Simulation summary

crystal  space group  system  theory  remark  result  experimental value
orthorhombic Cs2H (cesium hydride)  Pbcn, orthorhombic  -  r2SCAN+rVV10  the magnetic order is undecided  total magnetic moment per atom 0.28 μB/atom  -
monoclinic Cu2Nb4O11 (copper niobium oxide)  Cc, monoclinic  -  DFT-r2SCAN  -  average volume per atom 12.4 A^3/atom  -
MgAl2SiN4  P21  -  DFT-r2SCAN  -  total magnetic moment per atom 0.00 μB/atom  -
antifluorite lithium telluride  Fm-3m, cubic  temperature: 300, grain: 20  DFT-HSE06  -  lattice thermal cond. κ_latt ∥ c (T = 300 K, HSE06, Boltzmann eq.) 8.77 W/m·K  -
SiC  Pbca  (010) surface  DFT-r2SCAN  -  surface formation energy 2.72 J m-2  SiC (hexagonal, P63mc): mean surface energy 3 J/m²
KNaNbOF5  Pna21  (110) surface  DFT-r2SCAN  -  surface formation energy 0.29 J m-2  -
(010)-oriented orthorhombic digallium pentatelluride surface  Pnnm, orthorhombic  -  r2SCAN+rVV10  -  valence band maximum below the vacuum level 5.11 eV  -
BeSnSiO5  P21/m  -  DFT-r2SCAN  -  average volume per atom 11.7 A^3/atom  -
monoclinic Dy5Se6S  C2/m, monoclinic  -  r2SCAN+rVV10  -  average volume per atom 25.0 A^3/atom  -
Cr9C7N2  Immm  (130) surface  DFT-r2SCAN  -  work function Φ 4.30 eV  -
rhombohedral Ni3MnO6 (nickel manganese oxide)  R3, rhombohedral  -  r2SCANh  -  formation enthalpy -1.48 eV atom⁻¹  -
rhombohedral ScMo(BO3)2  R-3, rhombohedral  temperature: 300  Boltzmann equation in r2SCAN+U  -  average frequency-normalised phonon broadening at 300 K from r2SCAN+U Boltzmann transport calculations 0.73 %; κ_C/(κ_P + κ_C) at T = 300 K (r2SCAN+U phonon BTE) 1.29 %  -
(100)-oriented monoclinic La2Si2As2P3H surface  P2_1, monoclinic  -  DFT-PBEsol  -  surface formation energy 0.69 J m-2  -
InAl4N5  Cmc21  temperature: 300, grain: 20  DFT-HSE06  -  lattice thermal cond. κ_latt ∥ c (T = 300 K, HSE06, Boltzmann eq.) 74.85 W/m·K  -
FeAlN2  P-4m2  -  DFT-r2SCAN  -  largest local moment 3.34 Bohr magnetons; magnetisation μ_0M 0.00 T; energy of the lowest non-ferromagnetic order relative to the ferromagnetic state -627 meV per magnetic atom  -
orthorhombic BaAu2SnTe4 (barium gold tin telluride)  I222, orthorhombic  -  DFT-HSE06  -  HSE06 BTE lattice thermal conductivity κ_L in the best-conducting direction at 300 K 0.53 W/m·K  -